Calculated properties

compound	space group	system	functional	remark	result
C on O's site with added H near the interface of amorphous HfO2 on amorphous InGa3Zn2O8	-	1.9 Å into the amorphous InGa3Zn2O8 from interface 1	DFT-HSE06	one site in one model; a metastable level; the glass itself may hold the carrier; the passivant doesn't stay bonded at the defect; includes a wider rearrangement of the stack; this method missed its lab check	trap energy E_T − E_V for the +2/+1 transition, with respect to the a-InGa3Zn2O8 valence band 1.94 eV
amorphous GaZnO_x (Ga/Zn = 5/1)	-	O atom (bonded to 3 Ga at 1.85 to 1.92 Å), quenched, defect-free, sample ID 5	DFT-r2SCAN	such values missed their lab check; a learned potential made the glass	NQCC C_Q for ¹⁷O 5.26 MHz; η (EFG) 0.32
hydroxylated m-HfO2(-111) surface (OH coverage: 2.3 nm⁻² terminal, 2.3 nm⁻² bridging)	-	band of the antisymmetric Mo-O stretch of O bonded to Hf and Mo (the higher in wavenumber of 2 such; 2 modes per cell) at the reacting site after the step O-H* + O-MoO2Cl* → (O)2MoO2* + HCl (earlier: MoO2Cl2 binds at O-H and loses Cl as HCl), A_cell = 1.3 nm²	rev-vdW-DF2	such values missed their lab check in r2SCAN+rVV10; other bonds also changed, which the equation doesn't show; the product may have lower forms	intensity-weighted mean harmonic frequency 759 cm-1
amorphous InZnO_x (In/Zn = 1/5)	-	In atom (bonded to 5 O; 3.10 Å from the defect) at an O vacancy holding two H (charge +2; as one H on metal and a hydroxyl; the missing O was bonded to 4 Zn; nearest metals Zn at 1.7 Å, Zn at 2.0 Å, Zn at 2.2 Å, Zn at 2.6 Å and In at 3.1 Å)	LAK on r2SCAN geometries	such values missed their lab check, which had only other elements; a learned potential made the glass; includes a lasting rearrangement of the glass	QCC C_Q for In-115 -206 MHz
amorphous InGaZnO4 of low density (5.24 g/cm³)	-	O atom (bonded to 2 Ga and 1 Zn; to 2 Ga and 2 Zn without the defect; 2.87 Å from the defect) at interstitial H (charge +1; as a hydroxyl; nearest metals Zn at 2.5 Å, In at 2.7 Å, Zn at 3.0 Å, Zn at 3.1 Å and Ga at 3.4 Å)	LAK on r2SCAN geometries	such values missed their lab check; a learned potential made the glass; includes a lasting rearrangement of the glass	NQCC C_Q for ¹⁷O 4.63 MHz
diamond(100)-(2×1) with each dimer atom capped by one H	-	etch step (*C)2(*CH)CH + H2O(g) → (*C)2CH(OH) + *CH2 (H2O breaking the C-C dimer bond), 1.01 nm² slab model	r2SCAN+rVV10	the saddle may be that of another motion	C-O distance at the transition state (a bond that the reaction forms) 2.47 Å; C-H distance at the transition state (a bond that the reaction forms) 1.13 Å; scissile O–H bond length in the transition structure 1.78 angstrom; scissile C–C bond length in the transition-state geometry 2.51 angstrom; lower limit on the imaginary-mode frequency ν_i at the saddle point 269 cm-1
Ag(111) with adsorbed O2 and no other surface species or termination layer	-	coverage 0.87 × 10¹⁴ cm⁻², molecular state	vdW-DF2	the same calculation in r2SCAN+rVV10 missed its lab check	energy of adsorption, negative when adsorption is favorable -0.31 eV
short-circuited TaN(111)/Hf0.5Zr0.5O2(001)/TaN(111) capacitor with a polar Pca2_1 film and Ta-terminated electrodes	-	8-cation-layer ordered-alloy film, NaCl-type TaN coherently strained to it, single domain, atomically abrupt interfaces, cubic fluorite as the polarization reference	LDA on r2SCAN+rVV10 geometries	the same calculation in r2SCAN+rVV10 missed its lab check; an electrode reconstructed; includes any change in the interface's bonding	ferroelectric modulation of the electron barrier height (polarisation away from minus towards the electrode) -0.76 eV
bare WC(0001), ending in W	-	ordered monolayer of the carboxylic acid C9H18O2 (R-COOH → RCOO* + ½ H2, R = octyl), 4.55 × 10¹⁴ molecules/cm², 1 per cell	BEEF-vdW on rev-vdW-DF2 geometries	not checked against measurements; a carboxylate has bent over, and binds through its carbon too	per-molecule reaction energy ΔE_r (from the uncoated surface and gaseous reactant, ΔE_r < 0 favorable) -1.81 eV
short-circuited V(110)/Hf0.5Zr0.5O2(001)/V(110) capacitor with a polar Pca2_1 film	-	8 cation planes thick, ordered alloy, bcc V strained to fit the film, abrupt single-domain model, polarization counted from cubic fluorite, polarized from bottom to top, with one O moved from the film's outermost layer into the electrode at the bottom interface, one per 79 Å², neutral cell, planes counted from the interface that the polarization points away from	r2SCAN+rVV10	not checked against measurements	N(E_F) in cation plane 7 0.034 per eV per cation; N(E_F) in cation plane 8 0.31 per eV per cation
hexagonal hafnium diboride	P6/mmm	point defect Cr_Hf	DFT-r2SCAN	-	Cr Bader charge 1.06 e; atomic magnetic moment of chromium 2.66 Bohr magnetons; relaxation volume ΔV_rel -3.5 Å3; d_min(Cr-B) 2.49 angstrom; d_min(Cr-Hf) 3.12 angstrom
antipolar orthorhombic (Pbca) ZrO2 with La on 9.38% of the cation sites and V on 9.38% of the cation sites	-	stress-free, one quasi-random Zr26La3V3O64 cell	r2SCAN+rVV10	not checked against measurements	shortest axis of the pseudocubic unit cell 5.065 angstrom; intermediate axis length of the pseudocubic unit cell 5.120 angstrom; longest pseudocubic lattice parameter 5.288 angstrom
amorphous In-Ga-Zn-O (In:Ga:Zn = 2:1:3)	-	O atom (bonded to 2 In, 1 Ga and 1 Zn; 2.90 Å from the defect) at an O vacancy (charge 0; the missing O was bonded to 2 In and 2 Zn; nearest metals In at 1.6 Å, Zn at 1.8 Å, In at 2.3 Å, Zn at 2.5 Å and Zn at 3.4 Å)	LAK on r2SCAN geometries	such values missed their lab check; a learned potential made the glass	NQCC C_Q for ¹⁷O 1.63 MHz
GaN(0001) with 75% of a monolayer of Cl, counted per top Ga atom	-	one impact of a neutral 25 eV Xe atom, incidence along the surface normal, impact parameter 1.42 Å with respect to Cl at height 1.8 Å and 0.16 Å with respect to Ga at depth 0.1 Å, surface temperature 0 K, depth counted downward from the top host atom	r2SCAN molecular dynamics	one trajectory, not a mean	E_k(projectile) at t = 78.9 fs 7.60 eV; E_k(projectile) at t = 87.4 fs 4.36 eV; E_k(projectile) at t = 154.3 fs 0.26 eV; E_k(projectile) at t = 275 fs 2.07 eV; E_k(projectile) at t = 381.7 fs 2.67 eV; E_k(projectile) at t = 440.6 fs 3.17 eV
otherwise H-covered Ge(110)	-	reaction GeCl3* + H* → GeCl2* + HCl(g) (elimination from an adsorbed fragment; the group's Cl leaves with the other site's H) at two bonded surface atoms (Ge-GeCl3 and Ge-H), 1.36 nm² cell	HSE06-D3(BJ)//r2SCAN+rVV10 with a ωB97M-V cluster correction	not checked against measurements	energy of reaction to the separated products 2.41 eV; E_rxn, adsorbed final state, no desorption 2.16 eV; energy of desorption of the gaseous product 0.25 eV
orthorhombic iridium monosilicide	Pnma	Y diffusing by the vacancy mechanism, Ir sublattice, paired with V_Ir, lattice parameters b < a < c	PBEsol on r2SCAN geometries	not checked against measurements; the host rearranges differently round the pair and the lone vacancy; in the lowest pair an atom of Si has filled the Ir vacancy and left its own site empty	solute–vacancy binding enthalpy at 0 K (positive when the pair is bound) 0.70 eV
A-type lanthanum oxide	-	Hf_La-H_i complex, charge -1, spin 1/2, about Cs symmetry, nucleus: La with 7 O at 2.34 to 2.76 Å, 3.75 Å from the atom with the most spin	DFT-HSE06	hardly checked against measurements for such a metal; a lower, rearranged state exists; the cell is far too small for this state; the orbital term is left out, and may be large; the isotropic part lacks core polarization	¹³⁹La isotropic hyperfine coupling constant 17.8 MHz; b(¹³⁹La) (A∥ = a_iso + 2b) 5.38 MHz
all-amorphous Al2O3-on-SiO2 stack	-	Si atom (bonded to 4 O at 1.56 to 1.77 Å; 2.6 Å from the defect's centre; 3.9 Å into the amorphous SiO2 from the interface) at an O vacancy (charge +2; 4.8 Å into the amorphous SiO2 from the interface) in a stack	DFT-HSE06	one small model of the interface; atoms move off their sites	IAO-derived net atomic charge q(Si) in the ground state 1.86 e
the gas-phase dissociative ionization e⁻ + Zr(NH2)3(NMe2) → Zr(NH2)3 + NMe2⁺ (rearranged) + 2 e⁻	-	-	PBE0-D3(BJ)//ωB97X-D3(BJ)	not checked against measurements	0 K thermochemical threshold energy 9.47 eV
amorphous Ga2O3 network	-	reaction Ga-O + H2 → Ga-H + H-O of one molecule with one Ga-O bond, one representative bond, d(Ga–O) = 1.92 Å, forming ∠Ga–O–Ga = 113° and 115°, attacked Ga bound to 5 O, leaving O to 3 Ga	r2SCAN+rVV10	a learned potential made the glass; other bonds change too; reducing the cations instead may be far more favourable	zero-point contribution to the energy of reaction (referenced to the isolated molecule and pristine glass) 0.23 eV
cubic rhodium	Fm-3m	cleavage fracture on a (111) plane decorated with Mo_Rh substitutional defects, Γ_Mo = 4.0 nm⁻² (1 per 4 primitive 2D cells), cell charge q = 0, cleaved between atomic planes spaced by 2.19 Å	r2SCAN+rVV10 on r2SCAN geometries	not checked against measurements; r2SCAN probably overstates the clean faces' magnetism	energy per unit cross-sectional area to cleave into two relaxed surfaces 5.59 J/m2
cubic gallium antimonide	F-43m	knocked-on gallium atom, one 7.57 eV recoil event along [-1 1 0.2] in a 144-atom cell at 0 K, 4-fold coordinated by Sb, launched 43° from the vector to a bonded neighbour, initial line of flight passing 0.6 Å from the Ga atom 4.3 Å ahead	r2SCAN molecular dynamics	-	E_kin of the PKA at 57.77 fs 3.28 eV; E_kin of the PKA at 86.39 fs 2.12 eV; E_kin of the PKA at 132.92 fs 0.49 eV; E_kin of the PKA at 192.92 fs 0.14 eV; E_kin of the PKA at 290.42 fs 0.13 eV; E_kin of the PKA at 440.42 fs 0.03 eV
H interstitial in amorphous In-Al-O (In:Al = 2:1)	-	+1 charge state, OH with O bonded to In×3 (2.15/2.22/2.64 Å), d(H···O) = 1.91 Å to the next O	DFT-r2SCAN	a learned potential made the glass; this method's wavenumbers just missed their lab check	harmonic O-H stretching frequency 3476 cm-1; O–H bond distance 0.978 angstrom; H Bader charge 0.59 e
cubic Zn3MgSe4	P-43m	point defect Si_i, ordered alloy	DFT-r2SCAN	the spin is unsure; a lower state may be missing	no. of unpaired electrons for defect charge +2 0.0; no. of unpaired electrons for defect charge +1 1; no. of unpaired electrons for defect charge 0 0.0; no. of unpaired electrons for defect charge -1 1; on-site magnetic moment of Si in the +1 charge state, integrated over the PAW sphere 0.18 Bohr magnetons; on-site magnetic moment of Si in the -1 charge state, integrated over the PAW sphere 0.21 Bohr magnetons